compound, space group, system, method, remark, result
YPt3As, I4mm, "(100) surface, 4.0 Å film", r²SCAN, -, nearest-neighbor distance averaged over all atoms 2.509 Å; film thickness t from the outermost nuclear positions 3.917 Å; shortest nearest-neighbor distance 2.409 Å
RhNi3Al4, P4/mmm, "(110) surface, 4.1 Å film", r²SCAN, -, nearest-neighbor distance averaged over all atoms 2.456 Å; film thickness t from the outermost nuclear positions 2.200 Å; shortest nearest-neighbor distance 2.437 Å
tetragonal V4WIr5, P4/mmm, "(110) slab, 3.9 Å thick", r²SCAN, -, nearest-neighbor distance averaged over all atoms 2.482 Å; film thickness t from the outermost nuclear positions 2.223 Å; shortest nearest-neighbor distance 2.467 Å
Ta3Cr, -, "(110)-oriented film, ≈9 Å thick, Cr → Mn substitution at the outermost Cr sites", PBEsol, -, nearest-neighbor distance averaged over all atoms 2.577 Å; geometric thickness (center to center of the outermost atoms) 6.517 Å; distance from a substituted site to the nearest host atom in the film 2.473 Å
tetragonal WAl, P4/nmm, "(100) slab, 13.0 Å thick", r²SCAN, -, nearest-neighbor distance averaged over all atoms 2.635 Å; film thickness t from the outermost nuclear positions 11.44 Å; shortest nearest-neighbor distance 2.504 Å
hexagonal Au3Ag2In, P-6m2, "(11-20) slab, 5.9 Å thick", r²SCAN, -, nearest-neighbor distance averaged over all atoms 2.699 Å; film thickness t from the outermost nuclear positions 5.487 Å; shortest nearest-neighbor distance 2.605 Å
tetragonal HfTa2N, P4/nmm, "(100) slab, 9.8 Å thick", r²SCAN, -, nearest-neighbor distance averaged over all atoms 2.288 Å; film thickness t from the outermost nuclear positions 8.195 Å; shortest nearest-neighbor distance 1.971 Å
orthorhombic MnBiO4, Cmmm, "(010) slab, 6.7 Å thick", r²SCAN, -, nearest-neighbor distance averaged over all atoms 1.947 Å; film thickness t from the outermost nuclear positions 5.685 Å; shortest nearest-neighbor distance 1.875 Å
tetragonal PdAu4Ag3, I4/mmm, "(100) slab, 10.1 Å thick", r²SCAN, -, nearest-neighbor distance averaged over all atoms 2.848 Å; film thickness t from the outermost nuclear positions 8.281 Å; shortest nearest-neighbor distance 2.810 Å
hexagonal Y6GaSb2, P-62m, "(10-10) slab, 7.1 Å thick", r²SCAN, -, nearest-neighbor distance averaged over all atoms 3.036 Å; film thickness t from the outermost nuclear positions 5.241 Å; shortest nearest-neighbor distance 2.964 Å
orthorhombic K2PdF3Br, Amm2, "(010) slab, 9.9 Å thick", HSE06, -, nearest-neighbor distance averaged over all atoms 2.237 Å; film thickness t from the outermost nuclear positions 8.652 Å; shortest nearest-neighbor distance 1.950 Å
Mn5ZnGa2, I4/mmm, "(100) surface, 3.8 Å film", PBEsol, doubtful, nearest-neighbor distance averaged over all atoms 2.434 Å; film thickness t from the outermost nuclear positions 3.072 Å; shortest nearest-neighbor distance 2.273 Å
trigonal SnZnSSe, P3m1, "freestanding sheet, 1L", r2SCAN+rVV10, -, nearest-neighbor distance averaged over all atoms 2.477 Å; geometric thickness (center to center of the outermost atoms) 4.855 Å; lattice constant a 3.860 Å
GaAlN2, Cm, "(010) surface, 6.3 Å film", r²SCAN, -, nearest-neighbor distance averaged over all atoms 1.838 Å; film thickness t from the outermost nuclear positions 4.797 Å; shortest nearest-neighbor distance 1.781 Å
CuAsO4, I41md, "(110) surface, 9.0 Å film", r²SCAN, -, nearest-neighbor distance averaged over all atoms 1.802 Å; film thickness t from the outermost nuclear positions 8.626 Å; shortest nearest-neighbor distance 1.731 Å
tetragonal RhNiCu4, P4/mmm, "(110) slab, 3.6 Å thick", PBEsol, -, nearest-neighbor distance averaged over all atoms 2.423 Å; film thickness t from the outermost nuclear positions 1.772 Å; shortest nearest-neighbor distance 2.376 Å